HISS predicts that missing O atom with N added, near the boundary of amorphous HfO2 on amorphous In2O3 (in the amorphous HfO2, 1.0 Å away from interface 1) (remark: one site in one model; a metastable level in HSE06; the same calculation in HSE06 missed its lab check) has a (+1/0) charge transition level above the a-In2O3 VBM of 2.10 eV and a (0/-1) charge transition level above the a-In2O3 VBM of 2.08 eV.